{"compound": "amorphous InGaZnO4 of low density (5.53 g/cm³)", "system": "O atom (bonded to 3 In and 1 Zn; 3.81 Å from the defect) at interstitial H (charge +1; as a hydroxyl; nearest metals Zn at 2.4 Å, In at 2.6 Å, In at 2.7 Å, Ga at 2.9 Å and In at 3.4 Å)", "method": "r²SCAN", "remark": "such values missed their lab check; a learned potential made the glass; includes a lasting rearrangement of the glass", "¹⁷O QCC (C_Q) [MHz]": -3.17, "quadrupolar asymmetry": 0.52}